Computed values

PtSr₂Se [P4/mmm, no. 123] by WC → calculated minimum direct energy gap 1.155 eV
Y₄ScN₅ [I4/m, no. 87] by DFT-HSE06 → calculated minimum direct energy gap 1.565 eV